Cu₄Al in P2₁3 by r2SCAN meta-GGA -> computed band gap 0.00 eV